{"formula": "the reaction CuO(cod)* → Cu(cod)* + O* on Cu(111)", "case": "cod: 1,5-cyclooctadiene", "xc": "r2SCAN+rVV10//rev-vdW-DF2", "remark": "the same calculation in rev-vdW-DF2 missed its lab check; the saddle has no imaginary mode on a rigid slab; the top lies below the separated reactants or products", "activation barrier relative to the adsorbed reactant [eV]": 0.08}
{"formula": "P + Br system (two neutral atoms in free space)", "case": "ΔE = E_pair − ΣE_atom, lowest electronic state identified", "xc": "scalar-relativistic LDA", "remark": "not checked against measurements", "E_int at R = 0.2 Å [eV]": 9853.7, "E_int at R = 0.25 Å [eV]": 6096.0, "E_int at R = 0.3 Å [eV]": 3951.8, "E_int at R = 0.35 Å [eV]": 2690.6, "E_int at R = 0.4 Å [eV]": 1917.3, "E_int at R = 0.45 Å [eV]": 1416.7}
{"formula": "interstitial O in amorphous InGaZnO4 (cooled at 270 K/ps)", "case": "at a site where it rests at charge 0 as a peroxide ion, with O bonded to Zn at 1.91 Å, Ga at 2.05 Å, and O bonded to Ga at 1.98 Å, Zn at 1.99 Å, Fermi level at the conduction band minimum, against ½O2", "xc": "DD-PBE0", "remark": "a learned potential made the glass; not checked against measurements, and a related check on crystals missed; one site in one model", "ΔEf (charge 0) [eV]": 0.91, "ΔEf (charge -2) [eV]": -2.16}
{"formula": "the first transition state in the aqueous cleavage of the B-O bond of B(OH)2-OSi(OH)3 (a cluster model of borosilicate glass) by acid hydrolysis with H3O⁺", "case": "3 further explicit waters, etchant at 1 mol/L, associative path; at this point: B-O forms", "xc": "B3LYP-D4/C-PCM", "B(central)–O(leaving) bond length [angstrom]": 1.392, "absolute value of the imaginary frequency [1/cm]": 230, "internuclear distance of the nascent B–O bond [angstrom]": 2.009, "∠(forming bond, bond to LG) [degrees]": 97}
{"formula": "amorphous TiO₂ surface with an OH density of 4.1 nm⁻²", "case": "reaction [C2H5O]* + Ru(tmm)(CO)3 → [C2H5O]Ru(tmm)(CO)2* + CO (Ru(tmm)(CO)3 = tricarbonyl(trimethylenemethane)ruthenium) at a full inhibitor layer of ethanol (bound by EtOH + OH* → C2H5O* + H2O; 4.1 per nm²), less one molecule per cell,, in-plane cell area 1.46 nm², pressure of the gas 10 Pa", "xc": "transition-state theory on optB88-vdW//r2SCAN+rVV10", "remark": "not checked against measurements; one patch of a glass that a learned potential made; with estimated vibrations", "Arrhenius activation energy for desorption of the gaseous product at 250 °C [eV]": 0.25, "250 °C desorption rate constant of the gaseous product, as log10(k/s⁻¹)": 11.9}
{"formula": "O vacancy that has trapped two H in amorphous In–Ga–Zn oxide of composition In:Ga:Zn = 5:1:6", "case": "site-averaged", "xc": "HSE06 + transition-state theory with r2SCAN prefactors", "remark": "a learned potential made the glass; not checked against measurements; a larger cell would probably lower r2SCAN's barrier at some sites", "log10 k, k in s⁻¹, for the lowest-barrier conversion of two H on metals into H₂, charge state 0, 100 °C": -5.5, "log10 k, k in s⁻¹, for the lowest-barrier conversion of two H on metals into H₂, charge state 0, 250 °C": -0.1, "log10 k, k in s⁻¹, for the lowest-barrier conversion of two H on metals into H₂, charge state 0, 400 °C": 3.0}
{"formula": "amorphous Ta₂O₅ surface with an OH density of 4.7 nm⁻²", "case": "reaction AcOH* → AcOH at a full inhibitor layer of acetic acid (bound by AcOH + OH* → C2H3O2* + H2O; 3.9 per nm²), supercell area of 1.27 nm²", "xc": "transition-state theory on rev-vdW-DF2//r2SCAN+rVV10", "remark": "r2SCAN+rVV10 missed its lab check on layers' densities and losses; one patch of a glass that a learned potential made; the slab has a lower form; with estimated vibrations", "Arrhenius activation energy for desorption of the gaseous product at 250 °C [eV]": 0.35, "250 °C desorption rate constant of the gaseous product, as log10(k/s⁻¹)": 12.9}
{"formula": "the reaction CH3C(O)NC* → CH2C(O)NC* + H* on Ru(10-15)", "xc": "rev-vdW-DF2", "remark": "not checked against measurements", "reaction energy at infinite separation of the adsorbed species [eV]": -0.24}
{"formula": "gas-phase dissociation Te(SiMe3)⁺ → Te⁺ + SiMe3", "xc": "ωB97M-V//ωB97X-D3(BJ)", "remark": "not checked against measurements", "0 K dissociation energy [eV]": 4.04}
{"formula": "the gas-phase ion-pair formation e⁻ + Cr(CO)4 → Cr(CO)3⁻ + CO⁺ + e⁻", "xc": "r2SCAN-D4//ωB97X-D3(BJ)", "remark": "not checked against measurements; the double hybrid and the other functionals disagree; a ground state's spin is unsure", "reaction threshold energy from thermochemistry at 0 K [eV]": 14.19}
{"formula": "Mn(C₅H₅)(CO)₃(s)", "case": "molecular crystal, SG P21/c, 4 f.u./primitive cell", "xc": "PBE0-D4//rev-vdW-DF2", "remark": "the same calculation in rev-vdW-DF2 missed its lab check on differences between like compounds; melting and decomposition are ignored; this method overstates metal-organics' vapor pressures, on average over tenfold; a very soft mode may overstate the entropy and pressure", "log10(p_vap/Pa) at 0 °C": 1.8, "log10(p_vap/Pa) at 25 °C": 2.9, "log10(p_vap/Pa) at 50 °C": 3.8, "log10(p_vap/Pa) at 100 °C": 5.3, "temperature at which the vapour pressure of the solid reaches 1 Torr [K]": 281}
{"formula": "post-reaction complex for the gas-phase ligand metathesis RuF₅ + Zn(C₂H₅)₂ → Ru(C₂H₅)F₄ + Zn(C₂H₅)F", "case": "spin quartet", "xc": "ωB97M-V//ωB97X-D3(BJ) (ωB97X-V for some structures)", "remark": "not checked against measurements; spin-contaminated", "enthalpy change from the free reactants at 298 K [kJ/mol]": -326.3}